## RhNi7 in Fm-3m
r²SCAN results
length of lattice vector a: 7.072 Å
volumetric mass density: 9.650 g/cm^3
average nearest-neighbor distance: 2.500 Å

## Cd2Mg6S5Te3 in #156
HSE results
length of lattice vector a: 4.238 Å
c: 27.82 Å
volumetric mass density: 3.507 g/cm^3
average nearest-neighbor distance: 2.549 Å
minimum first-shell coordination distance d_min of Mg: 2.434 Å
distance from Mg to its farthest first-shell neighbor: 2.796 Å

## YCu2Bi2Te2O4 in #139
r2SCAN+D3(BJ) results
length of lattice vector a: 3.894 Å
c: 26.10 Å
volumetric mass density: 7.997 g/cm^3
average nearest-neighbor distance: 2.379 Å

## intermetallic Fe3CoPdMn in #156
r²SCAN results
length of lattice vector a: 4.132 Å
c: 5.178 Å
volumetric mass density: 8.410 g/cm^3
average nearest-neighbor distance: 2.471 Å
minimum first-shell coordination distance d_min of Mn: 2.549 Å
distance from Mn to its farthest first-shell neighbor: 3.055 Å